Computed values

Calculations on the reaction SiHCl* → SiCl* + H* (decomposition of an adsorbed fragment; the group's H moves to a surface Si atom that is bonded to its site) bridging neighbouring atoms of two dimers in one row (Si and Si) on otherwise adsorbate-free Si(001)-(2×1) (2.36 nm² simulation cell) with transition-state theory on HSE06-D3(BJ)//r2SCAN+rVV10 (remark: r2SCAN+rVV10 missed its lab check on barriers; a spin crossing wasn't calculated; a state with two lone dangling bonds may have a lower, spin-polarized form) yield a log10 of the rate constant of crossing the barrier in s⁻¹ (400 °C) of 6.6, a log10 of the rate constant of crossing the barrier in s⁻¹ (600 °C) of 8.1, a log10 of the rate constant of crossing the barrier in s⁻¹ (800 °C) of 9.1 and a log10 of the rate constant of crossing the barrier in s⁻¹ (1000 °C) of 9.8.